clean, flat (001) facet of C11b-structured WSi2 with Si termination, cut leaving the top layer 1.29 Å over a (W) layer, smallest surface repeat unit by PBEsol + spin-orbit coupling + Boltzmann transport (remark: the same calculation in r2SCAN missed its lab check on pure metals) → diffuse scattering fraction 1 - p (0 for specular scattering) 0.027, resistivity size-effect coefficient per surface, Δρ × t, thick-film limit 1.48 μΩ cm nm, 1 - p, unrelaxed (0 for a specular surface) 0.022, thickness-normalized surface resistivity contribution, Δρ·t per surface, thick film, hypothetical perfectly diffuse surface 55.48 μΩ cm nm
amorphous Al2O3 with 7.2 OH groups/nm², O atom (bonded to C, and to Al of the surface) of intact adsorbed HCHO, areal coverage of 0.90 per square nanometer by r2SCAN ΔSCF on r2SCAN+rVV10 geometries (remark: one small patch, and a learned potential made the glass; the surface is metastable, as it has a lower form; at best metastable, as a reacted form is lower; less sure, as electrons probably drifted into a level that the hole pulls down) → binding energy Eb of the oxygen 1s level with respect to the vacuum level of the surface without adsorbates (calibrated to one measured line) 539.37 eV, O 1s CLS relative to the substrate component 3.34 eV, core-hole screening contribution to the O 1s BE shift relative to the substrate signal 0.40 eV
gaseous SiH2Ph⁺, cation of: dihydrido(phenyl)silicon by ωB97M-V//ωB97X-D3(BJ) → 2S+1 (ground state) 1
CF adsorbed on H-terminated Si(100)-(2×1) with one H per dimer atom, coverage 0.85 per nm², reacted: its C on 2 Si, inserted into a surface bond, and in the surface 1 Si-Si bond opened by HSE06-D3//r2SCAN+rVV10 (remark: not checked against measurements) → reactive adsorption energy relative to the gas-phase molecule (negative = exothermic) -3.41 eV
isolated neutral Sc–Sn atom pair, lowest of the calculated electronic states by scalar-relativistic r2SCAN → E(HOMO) at a distance of 2 Å -4.16 eV, E(HOMO) at a distance of 2.2 Å -3.78 eV, E(HOMO) at a distance of 2.4 Å -4.06 eV
N_O defect in a-In-Ga-Zn-O with a cation ratio of In:Ga:Zn = 1:1:4, O site, originally CN = 3 with r(O–Zn) = 1.90, 1.91 Å and r(O–In) = 2.07 Å by HISS (remark: a learned potential made the glass; not checked against measurements, and a related check on crystals missed; a single hole may be bound too weakly; one site in one model; may include the glass's own relaxation) → trap depth Ec − Et (0/−1) 1.04 eV, trap level Et − Ev (0/−1) 2.27 eV
gaseous [Zn(OH)2]2 by PBE0-D3(BJ) → electric dipole moment 0.17 D, highest occupied molecular orbital eigenvalue, ε_HOMO -7.89 eV, theoretical HOMO/LUMO gap, ΔEH-L 6.50 eV, zero-point vibrational energy 142.0 kJ/mol, standard entropy S° at 298 K 420 J/(mol K), harmonic wavenumber of the strongest infrared band 664 1/cm
Ru(0001) (clean surface), reaction [C4H9S]* + SiH3(NiPr2) → NiPr2* + [C4H9S]SiH3 (SiH3(NiPr2) = (diisopropylamino)silane) at a full inhibitor layer of butanethiol (bound by BuSH → C4H9S* + ½ H2; 5.7 per nm²), 1.57 nm² surface unit cell by r2SCAN+rVV10 (remark: not checked against measurements; from a constrained structure, not a true saddle) → apparent activation energy relative to the separated reactants 5.95 eV, activation barrier relative to the adsorbed state 6.36 eV
a free-standing (01-11) film of 6 cation layers cut from hexagonal (P-3m1) La2O3, indexed on a 3.9 × 3.9 × 6.1 Å cell, bare by r2SCAN on r2SCAN+rVV10 geometries (remark: not checked against measurements) → surface formation energy (mean of both faces) 0.75 J/m², energy relative to the bulk hexagonal (P-3m1) phase 213.9 meV per cation, size of the vacuum-level shift from one face to the other 0.00 eV
Mo(111) with one top-layer Mo atom replaced by Pt by RPBE on rescaled rev-vdW-DF2 geometries (remark: the same calculation in rev-vdW-DF2 missed its lab check on pure metals) → ΔE_sub (Pt from Pt(s), Mo to Mo(s)) -1.02 eV, segregation energy ΔE_seg referenced to a like site 5.2 Å beneath the surface (negative values favour this site) -1.54 eV
electron-attachment-induced PH3 loss from gas-phase Pt(CO)3(PH3) giving Pt(CO)3⁻ by B2GP-PLYP-D3(BJ)//ωB97X-D3(BJ) (remark: not checked against measurements) → thermodynamic threshold (T = 0 K) -0.50 eV
layered hexagonal (held flat) AlN with Dy on 8.33% of the cation sites, stress-free, one quasi-random Al44Dy4N48 cell by HSE06 on r2SCAN+rVV10 geometries (remark: not checked against measurements) → energy relative to the wurtzite phase 220.5 meV per formula unit
amorphous Si2N2O functionalized with NH2 at 1.7/nm², OH at 3.4/nm² and NH at 3.4/nm², reaction PH3 → PH2* + H* (with the H going to the surface's N or O, opening one of the surface's Si-N bonds), 10 Pa gas pressure, 1.18 nm² cell by transition-state theory on rev-vdW-DF2//r2SCAN+rVV10 (remark: this method missed its lab check on sticking probabilities; its edge-sharing tetrahedra may be unusually reactive; one patch of a glass that a learned potential made; the product can fall back, so it assumes a further step that takes 1 s; the slab has a lower form) → log10 of the net rate per site in s⁻¹ at 150 °C, ignoring competing reactions -17.9, log10 of the net rate per site in s⁻¹ at 250 °C, ignoring competing reactions -14.9, log10 of the net rate per site in s⁻¹ at 350 °C, ignoring competing reactions -14.3, log10 of the net rate per site in s⁻¹ at 450 °C, ignoring competing reactions -13.9
parallel bilayer of SnS2 on ZrS2 midway between AbC AbC and AbC BcA stacking, sites labeled bottom to top, uppercase for anions and lowercase for cations, strained to the same lattice parameter by HSE06-D3(BJ) on r2SCAN+rVV10 geometries (remark: not checked against measurements; sensitive to the layer spacing, which this method didn't relax) → E_rel (reference: AbC AbC stacking) 32.33 meV per unit cell
Cu(111) (clean surface), reaction C2F3O2* → CF3* + CO2 at a full inhibitor layer of CF3COOH (bound by CF3COOH → C2O2F3* + ½ H2; 6.1 per nm²), 1.48 nm² surface unit cell by transition-state theory on optB88-vdW//r2SCAN+rVV10 (remark: r2SCAN+rVV10 missed its lab check on layers' densities and losses; other bonds change too; with estimated vibrations) → forward Arrhenius activation energy at 250 °C 2.65 eV, decadic logarithm of the rate constant for the forward step in s⁻¹ at 250 °C -12.4, log10(k_−1/s⁻¹) for the reverse step at 250 °C 7.1
beta-Si3N4 (space group P63/m, #176), silicon-vacancy pair (Si_{N}–V_{N}), charge -3, spin 1/2, on the N site with 3 Si at a mean 1.74 Å and the N site with 3 Si at a mean 1.74 Å, about C1 symmetry, nucleus: Si with 4 N at 1.71 to 1.75 Å, 3.23 Å from the atom with the most spin by r2SCAN on HSE06 geometries → Voronoi spin population of the atom 0.018 electrons
amorphous TiO2 with 4.1 OH per nm² plus the O-MoOF3* groups left by O-H* + MoOF4 → O-MoOF3* + HF, H2 adsorbed, 10 Pa gas pressure, 1.46 nm² cell by transition-state theory on optB88-vdW//r2SCAN+rVV10 (remark: not checked against measurements; one patch of a glass that a learned potential made; the reference surface relaxed to a lower form) → log10 of the equilibrium fractional coverage of the molecular (non-dissociated) precursor state at 250 °C, ignoring its reactions -8.3
atomistic model 2 of SiO2 on the (001) surface of silicon, Si dangling bond (backed by two O and one Si) (charge +1; at the interface; nearest its centre are Si at 0.0 Å, O at 1.6 Å and O at 1.6 Å) in a stack by PBEsol on HSE06 geometries (remark: atoms' shifts narrowly missed their lab check; one small model of the interface; the defect has rebonded away from its first site) → initial-state contribution to the defect-induced Si 2p binding-energy shift of an atom 0.0 Å from the defect's center 0.90 eV, defect-induced chemical shift of the oxygen 1s binding energy (initial state, one atom, lower-valued of 2 environments at 1.6 Å from the defect centre) 0.35 eV, change in O 1s binding energy on introducing the defect (initial-state model, single atom, higher in value of 2 kinds of site 1.6 Å from the defect centre) 0.44 eV, initial-state contribution to the defect-induced O 1s binding-energy shift of an atom 1.7 Å from the defect's center 0.35 eV, initial-state contribution to the defect-induced Si 2p binding-energy shift of an atom 2.4 Å from the defect's center 0.26 eV, defect-induced chemical shift of the silicon 2p binding energy (initial state, one atom, lower-valued of 2 environments at 3.1 Å from the defect centre) 0.17 eV
hydrogen-occupied oxygen vacancy (one H) in amorphous InGaZnO4 by DD-PBE0 (remark: a learned potential made the glass; not checked against measurements; in r2SCAN it would probably ionise first at some sites) → standard deviation among sites of the lowest single-hop barrier for hydrogen hopping from a metal to a hydroxyl, charge state +1 0.28 eV, SD over sites of the lowest one-hop barrier, H moving among the metal atoms, q = +1 0.65 eV
aqueous cleavage of the Si-Ge bond of Si(OSiH3)3-GeH3 (a cluster model of SiGe under its native oxide) by F⁻, 1 M etchant, 3 more waters treated explicitly, associative channel by r2SCAN-D4/SMD//B3LYP-D4 (remark: this method missed its lab check) → ΔG of the reactant complex vs. separated reactants (25 °C) 40.3 kJ/mol, ΔG for forming the first intermediate, an adduct, from the separate reactants at 25 °C 23.6 kJ/mol, G(TS2) − G(separated reactants) for the Si–Ge bond-breaking step at 25 °C 42.6 kJ/mol, G(INT2) − G(separated reactants) at 25 °C (bond broken, new group on the center) 20.5 kJ/mol, ΔG(TS3, Si–O formation) vs. separated reactants at 25 °C 36.8 kJ/mol, G_rel of intermediate 3 (bond cleaved, new substituent on the central atom, 25 °C, zero at isolated reactants) 28.1 kJ/mol
amorphous SiO2 with 4.1 OH per nm², reaction [C6H6N]* + MoO2Cl2 → Cl* + [C6H6N]MoO2Cl at a full inhibitor layer of aniline (bound by aniline + OH* → C6H6N* + H2O; 3.4 per nm²), less one molecule per cell,, 1.45 nm² cell by HSE06-D3(BJ)//r2SCAN+rVV10 (remark: not checked against measurements; one patch of a glass that a learned potential made; the slab has a lower form) → apparent activation energy relative to the separated reactants 0.78 eV, activation barrier relative to the adsorbed state 1.58 eV, ΔEr for forming the adsorbed products from the non-interacting reactants -0.10 eV, reaction energy including product desorption, relative to the separated reactants 0.82 eV
Ru-Al compound RuAl (space group Pm-3m, #221), freestanding (110) thin film (t = 2.95 nm), thickness 14 ML, temperature 300 K, current direction [001], resolved by atomic-sphere weights by r²SCAN (remark: magnetic here, unlike the bulk, perhaps spuriously; functionals differ widely on its moments) → G_surf/G_total (ballistic, surface states having over 75% of their weight within 5 Å of the surface) 2 %
gas-phase oxidative addition NbCp(CO)3 + SiH4 → NbH(SiH3)Cp(CO)3 by ωB97X-D3(BJ) → entropy of the singlet transition state for step 2 of 2 relative to the separated reactants at 298 K and 1 bar -150.8 J/(mol K), zero-point vibrational energy (ZPVE) of the transition state relative to the separated reactants for singlet step 2 of 2 3.7 kJ/mol
the reaction CCHCHCHCO* → CHCHCHC* + CO* on Rh(211) by optB88-vdW//rev-vdW-DF2 (remark: not checked against measurements) → energy of reaction with all species adsorbed separately -0.58 eV